First-principles data

Compound; Space group; Case; Theory; Remark; Result; experimental value
orthorhombic B4TiW; No. 71; -; r²SCAN; -; "density 8.89 g/cm³; cohesive energy 6.89 eV/atom; states at Fermi level 0.305 per eV per atom"; -
NbOCl3·H2O; P1; -; r²SCAN; -; formation energy -1.6 eV/atom; -
NaAg2PS4; I-42m; -; r²SCAN; -; formation energy -0.5 eV/atom; -
Ca3Y5P4; P4/mmm; -; r²SCAN; -; volume 29 Å³/atom; -
orthorhombic Cu2I3Rb; No. 63; -; r²SCAN+rVV10; without LO-TO splitting; highest zone-center phonon frequency 179 cm-1; -
cubic AgCs2F6Y; No. 225; -; HSE06, of the electrons alone, at long wavelengths; -; "birefringence 0.000; refractive index 1.500"; -
monoclinic Ge4O24Ti3Zr5; No. 5; -; r²SCAN; -; formation energy -3.0 eV/atom; -
Rb(AsF3)(BF4); P1; -; r²SCAN; -; volume 16 Å³/atom; -
NaIn2Sn; P4/mmm; -; r²SCAN; -; spin polarisation of the current, negative for the minority spin 0.0 %; -
monoclinic dirubidium tungstate; No. 12; -; r²SCAN; without LO-TO splitting; highest zone-center phonon frequency 938 cm-1; -
hexagonal Pt2Si3; No. 194; -; r²SCAN; -; "density 9.91 g/cm³; energy above competing phases 17 meV/atom; cohesive energy 5.61 eV/atom; states at Fermi level 0.24 per eV per atom"; -
orthorhombic perovskite scandium orthoaluminate; -; -; r²SCAN; -; "density 4.29 g/cm³; energy above competing phases 14 meV/atom; cohesive energy 6.80 eV/atom"; density = 4.28 g/cm³ (perovskite)
orthorhombic PtRb2SeTe; No. 44; -; r²SCAN; -; calculated band gap 1.2 eV; -
tetragonal CdCu2La2; No. 127; -; r²SCAN; -; "density 7.11 g/cm³; energy above competing phases 13 meV/atom; cohesive energy 3.60 eV/atom; states at Fermi level 0.87 per eV per atom"; -
orthorhombic CuLuTe2; No. 62; -; r²SCAN+rVV10; -; calculated band gap 0.8 eV; -
tetragonal Al4Ni3; No. 123; -; phonons alone in PBEsol, at 300 K; -; mean free path of electrons at 300 K 13.3 nm; -
monoclinic F5K5O6Ti3; No. 11; -; a symmetry test for piezoelectricity; -; "largest harvesting figure e31,f²/ε 0.0 GPa; hydrostatic piezoelectric coefficient 0.0 pC/N; largest piezoelectric shear coefficient 0.0 pC/N; largest coupling of a shear thickness vibration 0.0 %"; -
orthorhombic Cd2Te3Zn; No. 36; -; r²SCAN+rVV10 with independent particles and r²SCAN+rVV10's gap, at long wavelengths; -; "long-wave birefringence by independent particles 0.012; long-wave refractive index by independent particles 2.78"; -
cubic GaLiRhV; No. 216; gap: G0W0, wavelength: 589, thickness: 500; r²SCAN+rVV10 with independent particles and G0W0's gap, at long wavelengths; -; "long-wave refractive index by independent particles 5.67; long-wave birefringence by independent particles 0.000"; -
tetragonal AuSiTh; No. 109; -; PBEsol with the coupling to phonons; -; Sommerfeld coefficient γ 9.23 mJ/(mol K²); -
ScTi2B6; P6/mmm; -; PBEsol, quasi-harmonic to first order; -; "mean linear thermal expansion at 300 K by PBEsol 5.1 10⁻⁶/K; mean linear thermal expansion from 300 to 1000 K by PBEsol 7.2 10⁻⁶/K; mean Grüneisen parameter at 300 K by PBEsol 1.27"; -
monoclinic AlB2C; No. 12; spin polarization neglected; r²SCAN; -; volume 9 Å³/atom; -
Ag3SbS3; P21/c; -; r²SCAN; -; "density-of-states mass of the electrons 0.84 mₑ; electron mass in the lightest direction 0.46 mₑ; electron mass in the heaviest direction 1.08 mₑ; electrons' distance to the next band at their edge 0.42 eV; density-of-states mass of the holes 2.80 mₑ; hole mass in the lightest direction 0.97 mₑ"; -
monoclinic FeS2Tl; No. 12; -; HSE; -; calculated band gap 2.3 eV; -